DFT results

According to r2SCAN on r2SCAN+rVV10 geometries, a surface As atom (bonded to 2 Ga, and to O of the adsorbate; 1.3 Å above the adsorbate-free surface's top heavy atom) beside intact adsorbed O3 on bare (110) face of GaAs (surface coverage 0.74 nm⁻²) (remark: at best metastable, as a reacted form is lower; a bond of the surface opens) has a ground-state partial charge on As from Bader analysis of 0.16 e and an As Bader charge (core-hole state, incl. hole charge) of 0.11 e.